{"formula": "ordered Hf₀.₅Zr₀.₅O₂", "sg": "Pc", "case": "(La_Hf–V_O) defect complex, polar orthorhombic phase, Hf and Zr in alternate (001) planes, charge -3, on the O site with 2 Hf at 2.04 to 2.13 Å and 1 Zr at 2.17 Å, atom: Zr with 6 O at 2.07 to 2.58 Å, 2.0 Å from the defect", "xc": "r²SCAN ΔSCF", "remark": "such values missed their lab check, which had only other elements", "initial-state component of the zirconium 3d XPS chemical shift, referenced to the defect-free host [eV]": -1.24}